diffusive transport of zirconium along the Σ3[1-10](112) symmetric tilt GB in molybdenum (bcc) | r2SCAN (remark: this method missed its lab check) | activation energy for migration of the Zr–vacancy pair on Mo sites along [1-10]: 1.75 eV | activation energy for migration of the Zr–vacancy pair on Mo sites along [11-1]: 1.82 eV